| crystal | space group | case | theory | remark | result | observed |
|---|---|---|---|---|---|---|
| PbSiH8 | Amm2 | - | PBE | doubtful: it relaxed to a cell whose proportions differ from the given one's by over 8% | D(E) averaged from about 0.2 eV below to about 0.2 eV above EF 0.175 states/eV per atom | - |
| Bi2SrO6 | P-31m | - | SCAN | - | calculated Eg (direct) 1.957 eV | - |
| Ni9Fe2Mn | Cmmm | (100) plane strained biaxially by +3% | PET-OMat-S (machine-learned potential) | - | cell volume per atom 11.6 Å³/atom | - |
| RuPdGeSi | P4mm | - | revTPSS | doubtful: it includes the strain energy of another functional's geometry | E_f -0.44 eV atom⁻¹ | - |
| Ta2LiKO6 | R3 | - | HSE06 | - | calculated VBM–CBM gap 4.35 eV | - |
| InP | I4/mcm | - | r2SCAN | - | calculated density 5.769 g/cm3; average nearest-neighbor distance 2.722 Å; length of lattice vector a 7.012 Å; lattice parameter c 6.829 Å; mean bond length between the P site and its 2 nearest neighbours 2.613 Å | InP (F-43m): density 4.78 g/cm³ (single crystal, 298 K) |
| In2Ga2AlP5 | C222 | - | GFN1-xTB (tight binding) | - | polycrystalline longitudinal sound velocity 5.460 km/s; S-wave velocity of the polycrystalline material 2.904 km/s; Debye temperature from elastic constants 337.2 K | - |
| LaScAl2O6 | P-3m1 | - | MACE-MPA-0+D3(BJ) (machine-learned potential) | without LO-TO splitting | highest optical phonon frequency at Γ 799 cm^-1 | - |